Computed values

HfO2, recoiling Hf atom, monoclinic baddeleyite structure, axes a < b < c, β = 99°, bonded to 7 O, 192-atom cell at 0 K, kicked along [-0.66 0.46 -1], 10° from pointing at a bonded neighbour, on a line that passes 0.4 Å from the O atom 2.2 Å ahead by r²SCAN molecular dynamics -> maximum excursion d_max of the primary knock-on atom (PKA) following a recoil of 11.9 eV 1.22 angstrom, maximum excursion d_max of the primary knock-on atom (PKA) following a recoil of 17.2 eV 1.51 angstrom, maximum excursion d_max of the primary knock-on atom (PKA) following a recoil of 20.6 eV 1.69 angstrom, maximum excursion d_max of the primary knock-on atom (PKA) following a recoil of 24.8 eV 1.89 angstrom, maximum excursion d_max of the primary knock-on atom (PKA) following a recoil of 29.7 eV 2.20 angstrom, maximum excursion d_max of the primary knock-on atom (PKA) following a recoil of 35.7 eV 2.58 angstrom
AlN [P63mc], recoiling Al atom, wurtzite structure, bonded to 4 N, 192-atom cell at 0 K, kicked about 3° off [0001], 3° from pointing at a bonded neighbour, on a line that passes 0.1 Å from the N atom 1.9 Å ahead by r²SCAN molecular dynamics -> maximum excursion d_max of the primary knock-on atom (PKA) following a recoil of 11.9 eV 0.78 angstrom, maximum excursion d_max of the primary knock-on atom (PKA) following a recoil of 14.3 eV 0.84 angstrom, maximum excursion d_max of the primary knock-on atom (PKA) following a recoil of 17.2 eV 0.90 angstrom, maximum excursion d_max of the primary knock-on atom (PKA) following a recoil of 20.6 eV 1.08 angstrom, maximum excursion d_max of the primary knock-on atom (PKA) following a recoil of 24.8 eV 1.16 angstrom, maximum excursion d_max of the primary knock-on atom (PKA) following a recoil of 29.7 eV 1.22 angstrom
disilicon dinitride oxide, PKA on the Si sublattice, sinoite-type, a > b > c, 3 N + 1 O coordinated site, 200 atoms, T = 0 K, PKA direction [0.4 -1 0.14], 32° off the closest bond, passing 0.5 Å from the Si atom 3.0 Å ahead by r²SCAN molecular dynamics -> maximum excursion d_max of the primary knock-on atom (PKA) following a recoil of 42.8 eV 1.94 angstrom, maximum excursion d_max of the primary knock-on atom (PKA) following a recoil of 51.4 eV 2.38 angstrom, maximum excursion d_max of the primary knock-on atom (PKA) following a recoil of 56.3 eV 2.62 angstrom, maximum excursion d_max of the primary knock-on atom (PKA) following a recoil of 61.6 eV 2.86 angstrom
InGaAs2, recoiling As atom, CuAu-ordered zinc blende structure, bonded to 2 Ga and 2 In, 144-atom cell at 0 K, kicked along [-1 0.89 0.53], 12° from pointing at a bonded neighbour, on a line that passes 0.5 Å from the Ga atom 2.4 Å ahead by r²SCAN molecular dynamics -> maximum excursion d_max of the primary knock-on atom (PKA) following a recoil of 6.91 eV 0.88 angstrom, maximum excursion d_max of the primary knock-on atom (PKA) following a recoil of 8.29 eV 0.94 angstrom, maximum excursion d_max of the primary knock-on atom (PKA) following a recoil of 9.95 eV 1.41 angstrom, maximum excursion d_max of the primary knock-on atom (PKA) following a recoil of 10.9 eV 1.07 angstrom, maximum excursion d_max of the primary knock-on atom (PKA) following a recoil of 11.9 eV 1.16 angstrom